Calculated properties

Task: estimate the DFT (PBEsol) result for a free-standing 4 nm thick (111) film of Co (Fm-3m) (20 atomic layers, 300 K, current along [10-1]) (remark: not checked against measurements; a lower magnetic state may have been missed).
Answer: width-normalized ballistic conductance 67.3 G₀/nm, G_ballistic/A 1.31 ×10¹⁵ S/m², ballistic conductance per area normalized to the bulk value 0.785, conductivity relative to bulk at the same constant relaxation time 0.778 and relative contribution of the majority spin channel to the total ballistic conductance 39 %

Q: What does HSE06 hybrid DFT give for Cl on As's site in Al8SbAs7 (F-43m) (an ordered alloy, on the 24g site with 4 Al neighbours at a mean 2.47 Å)?
A: The maximum stable charge state is 2 e and the lower limit of the stable charge states is 0.00 e.

Q: What does r2SCAN meta-GGA give for a C–H defect pair (C_O–Hᵢ) in ordered Hf₀.₅Zr₀.₅O₂ (Pc, No. 7) (O site, CN = 1 Hf + 2 Zr, ⟨d⟩ = 2.11 Å, M = 0 μB (q = +1) and 1 μB (q = 0)) (remark: a lower electronic state was found; one charge is never the lowest (negative U); the carrier changes its orbital on the way; one vibration describes it poorly; the host also self-traps holes; such barriers missed their lab check, and real ones can be far lower)?
A: The hole capture barrier E_b (classical, CCD, initial charge state q = 0) is 0.01 eV.

Q: What does PBEsol ΔSCF on r2SCAN+rVV10 geometries give for a B atom (bonded to 3 F, and to N of the surface) of intact adsorbed BF3 on silicon (100) surface (2×1) whose dimers each carry one hydrogen atom and one NH₂ group, with all the groups on the same side of the row (surface coverage 0.85 nm⁻²) (remark: not checked against measurements)?
A: The B 1s XPS peak shift in binding energy, referenced to B with 3 bonded F neighbours in BF₃ vapour is -4.78 eV.

Task: estimate the RPBE//r2SCAN+rVV10 result for the etch step PF3(g) → F (on 1 Ni) + PF2 (on 1 O), which forms POF2, where the POF2 is held as an anion (PF3 breaking its P-F bond) on clean NiO(100) slab (in-plane supercell area: 1.38 nm2) (remark: not checked against measurements; no Hubbard U).
Answer: ΔE‡ relative to the initial state 1.00 eV, TS energy relative to separated reactants 0.84 eV, reverse activation energy from an intermediate 0.40 eV and overall energy barrier (largest energy rise from any state to any later state) 1.00 eV

Q: What does PBE0-D3(BJ)//ωB97X-D3(BJ) give for the dissociative attachment process e + WCl₅(NiPr₂) → Cl + WCl₄(NiPr₂)⁻ in the gas phase (remark: not checked against measurements)?
A: The thermodynamic threshold energy at 0 K is -0.71 eV.

Q: What does r2SCAN meta-GGA give for an O atom (bonded to 2 Ga and 1 Zn; 3.44 Å from the defect) at interstitial H (charge -1; as a hydroxyl; nearest metals Ga at 2.4 Å, Zn at 2.5 Å, Zn at 2.6 Å, Zn at 2.6 Å and Ga at 2.7 Å) in amorphous Ga-Zn oxide (Ga:Zn = 2:1) (remark: not checked against measurements; a learned potential made the glass; metals trap two of the electrons; includes a lasting rearrangement of the glass; without the cell's charged background, about 0.2 eV higher per unit of positive charge; with the core hole its sign may differ)?
A: The O 1s binding energy shift without final-state effects, relative to the O average in the defect-free film is 0.04 eV and the initial-state O 1s core-level shift (CLS) from the same atom's binding energy in the pristine structure is 0.25 eV.

Task: estimate the RPBE//rev-vdW-DF2 result for Ta(N(CH₃)₂)4(NH₃)* → Ta(N(CH₃)₂)4(NH₂)* + H* on ε-TaN(10-11) (N-terminated).
Answer: forward activation barrier from the adsorbed reactant 0.42 eV

Task: estimate the HSE06 on r2SCAN geometries result for substitutional Cu on the Al site at the As-core 30° Shockley partial in cubic AlAs (F-43m, No. 216) (Burgers vector 1/6⟨112⟩, line along ⟨110⟩, glide plane (111), core structure: glide set, with its core atoms paired along the line, one defect per 16.1 Å of line) (remark: not checked against measurements).
Answer: most stable charge state at the dislocation core with the Fermi level at mid-gap -1 e, thermodynamically stable defect charge state in bulk, midgap Fermi level -1 e, +1/0 charge-state transition energy in the bulk crystal, away from the dislocation, referenced to the bulk valence band edge 0.08 eV, 0/-1 charge-state transition energy in the bulk crystal, away from the dislocation, referenced to the bulk valence band edge 0.47 eV and -1/-2 charge-state transition energy in the bulk crystal, away from the dislocation, referenced to the bulk valence band edge 1.05 eV

Task: estimate the PBEsol ΔSCF on r2SCAN+rVV10 geometries result for a Cl atom (bonded to Al, and to Hf of the surface) of intact adsorbed AlMeCl2 on non-crystalline HfO₂ carrying 6.7 OH per nm² of surface (surface coverage 0.84 nm⁻²) (remark: not checked against measurements; one small patch, and a learned potential made the glass; partly dissociated, with a bond stretched by over 18%).
Answer: core-level Cl 2p3/2 binding-energy shift (relative to Cl bonded to Al in gaseous AlMeCl2) -3.36 eV

Task: estimate the r2SCAN+rVV10 result for an isolated slab with 6 metal-atom layers built from bulk P42/nmc ZrO₂ in the (101) orientation (3.6 × 3.6 × 5.2 Å cell setting, bare surfaces, 2 Zr replaced by Gd in the 2nd cation layer and 1 O removed from the slab per 45 Å² cell) (remark: not checked against measurements).
Answer: mean bond-vector displacement upon doping in cation plane 1 from the face nearest the dopants 0.53 Å, mean bond-vector displacement upon doping in cation plane 2 from the face nearest the dopants 0.33 Å, mean bond-vector displacement upon doping in cation plane 3 from the face nearest the dopants 0.12 Å, mean bond-vector displacement upon doping in cation plane 4 from the face nearest the dopants 0.05 Å, mean bond-vector displacement upon doping in cation plane 5 from the face nearest the dopants 0.02 Å and mean bond-vector displacement upon doping in cation plane 6 from the face nearest the dopants 0.01 Å

Q: What does r2SCAN+rVV10 give for the band of the symmetric N-H stretch of NH2 bonded to Si (2 modes per cell) at the reacting site before the step N-H* + SiMe3(NMe2) → N-SiMe3* + HNMe2 on Si₃N₄ (amorphous, surface NH₂: 4.3 nm⁻², surface NH: 4.3 nm⁻²) (slab model with a cell area of 1.2 nm²) (remark: not checked against measurements; one small patch, and a learned potential made the glass)?
A: The I_IR per cell (E ⊥ surface) is 5.0 km/mol.

Q: What does r2SCAN ΔSCF on r2SCAN+rVV10 geometries give for an In atom (in C2H6In; bonded to 2 C, and to O and F of the surface) of reacted InMe3 (split into C2H6In (on F and O) and CH3 (on Zn)) on fluorinated wurtzite-phase ZnO(10-10) carrying 11.9 F/nm² (surface coverage 0.75 nm⁻²) (remark: its lab check passed, but had no case like this; the surface is metastable, as it has a lower form; its calibration, in a metal, may not carry over; other products may be lower)?
A: The E_B(In 3d5/2) (adsorbate-free surface E_vac = 0, calibrated to one experimental line) is 451.31 eV.

Q: What does PBEsol on rescaled r2SCAN geometries give for a free-standing 0.78 nm diameter [100] nanowire of Mo3Si (Pm-3n) (16 atoms per repeat, as Mo12Si4) (remark: this method missed its lab check on elements' work functions)?
A: The work function is 4.42 eV.

Q: What does DFT (PBEsol) give for the band of the antisymmetric Hf-N stretch of N bonded to two C and Hf (mixed with the rock of CH3 bonded to N; one mode per cell) at the reacting site after the step O-H* + Hf(NMe2)4 → O-Hf(NMe2)3* + HNMe2 on hydroxylated MgO(111), bridging OH density 13.1/nm² (slab model with a cell area of 0.9 nm²) (remark: not checked against measurements; the product may have lower forms)?
A: The I_IR per cell (E ⊥ surface) is 0.0 km/mol.

Q: What does HSE06 (relaxed in HSE06) + transition-state theory with r2SCAN prefactors give for an O vacancy in amorphous In-Zn oxide (In:Zn = 1:2) (mean over sites) (remark: a learned potential made the glass; not checked against measurements)?
A: The log10(k/s⁻¹) for the lowest-barrier vacancy jump at 100 °C, q = +2 is 6.0, the log10(k/s⁻¹) for the lowest-barrier vacancy jump at 250 °C, q = +2 is 8.1 and the log10(k/s⁻¹) for the lowest-barrier vacancy jump at 400 °C, q = +2 is 9.2.

Task: estimate the r2SCAN meta-GGA result for an O atom (bonded to 1 Ga and 3 Zn; 3.86 Å from the defect) at an O vacancy (charge +2; the missing O was bonded to 4 Zn; nearest metals Zn at 2.2 Å, Zn at 2.6 Å, Zn at 2.8 Å, Ga at 3.1 Å and Zn at 3.3 Å) in amorphous GaZnO_x (Ga/Zn = 1/2) (remark: not checked against measurements; a learned potential made the glass; includes a lasting rearrangement of the glass; without the cell's charged background, about 0.2 eV higher per unit of positive charge; with the core hole its sign may differ).
Answer: O 1s binding energy shift without final-state effects, relative to the O average in the defect-free film 1.28 eV and initial-state O 1s core-level shift (CLS) from the same atom's binding energy in the pristine structure 0.23 eV

Q: What does HSE06 hybrid DFT give for N_O near the a-Al₂O₃/a-In₃GaZn₂O₈ interface (a-Al₂O₃ side, 5.3 Å from interface 1, site with 4 Al nearest neighbors) (remark: one site in one model; this method missed its lab check; includes rebonding)?
A: The vertical CTL (-1 → 0) referenced to the VBM of a-In₃GaZn₂O₈ is 0.43 eV, the Franck-Condon shift in the final state of the -1 → 0 charge transition is 1.57 eV and the ΔQ (0/-1) is 4.9 amu^½ Å.

Task: estimate the HSE06 on r2SCAN geometries result for an In atom (with a share of the trapped electrons; neighbours O at 2.13, 2.19, 2.21, 2.28 and 2.41 Å; nearest metal Ga at 2.63 Å; 1.92 Å from the defect) at an O vacancy (charge 0; the missing O was bonded to 1 In and 2 Ga; nearest metals Ga at 1.5 Å, In at 1.9 Å, Ga at 2.2 Å, Ga at 3.4 Å and Ga at 3.5 Å) in amorphous oxide with a metal composition of In:Ga:Zn = 3:2:1 (remark: such values missed their lab check, which had only other elements; a learned potential made the glass).
Answer: ¹¹⁵In C_Q -249 MHz and EFG asymmetry parameter η 0.57

Q: What does DFT (PBEsol) give for Th replacing Ir at the Σ5 [001](310) symmetrical tilt boundary of fcc Ir (44-site bicrystal (narrowest width 3.9 Å, GBs 14 Å apart) with one Th per 0.23 nm² of GB, stretched normal to the GB plane at 0 K with the lateral cell vectors frozen) (remark: not checked against measurements)?
A: The segregation-induced change in ideal GB tensile strength relative to the clean GB is -30.9 %.

Task: estimate the r2SCAN meta-GGA result for an In atom (bonded to 5 O and 1 H; to 5 O without the defect; 2.13 Å from the defect) at interstitial H (charge -1; as H on metal; nearest metals In at 1.8 Å, In at 2.1 Å, In at 2.8 Å, In at 3.1 Å and In at 3.2 Å) in amorphous InZnO_x (In/Zn = 5/1) (remark: such values missed their lab check, which had only other elements; a learned potential made the glass; usually not the lowest form at this charge).
Answer: ¹¹⁵In C_Q -46 MHz and EFG asymmetry parameter η 0.69

Q: What does r2SCAN meta-GGA give for rutile GeO₂ (P42/mnm) containing 1.5×10²¹ cm⁻³ substitutional Ta on Ge sites (4.17% site fraction) (periodic neutral impurities, r2SCAN lattice of the undoped host, spin-orbit coupling neglected) (remark: the same calculation in HSE06 missed its lab check; dopant states pin the Fermi level, so the carrier count is an estimate)?
A: The optical band gap widening of the undoped host with the same number of electrons in the rigid-band model is 0.433 eV, the optical effective mass m*_opt from rigidly filling the undoped host's conduction band with as many electrons is 0.320 m_e and the unscreened free-carrier plasma energy from rigid filling of the undoped host's conduction bands to the same electron concentration is 0.841 eV.

Q: What does HSE06//r2SCAN+rVV10 give for an isolated Sb adatom on a 1T-SnS₂ monolayer (remark: the same calculation in r2SCAN+rVV10 missed its lab check on barriers; the program warned about an electronic state)?
A: The lowest hopping diffusion barrier is 0.139 eV.

Q: What does r2SCAN+rVV10 give for the reaction O-H* + AlMe2(OiPr) → O-AlMe(OiPr)* + CH4 (first ligand exchange) on Ge(100)-(2×1), with one OH and one H on each dimer, and every OH on the same side of the row (1.28 nm² cell)?
A: The zero-point vibrational contribution to the activation energy out of the adsorbed precursor state is -0.13 eV, the zero-point energy correction to the transition-state energy relative to the separated reactants is -0.07 eV, the zero-point energy correction to the adsorption energy before reaction is 0.06 eV and the zero-point energy correction to the reaction energy from the separated reactants to the separated products is 0.01 eV.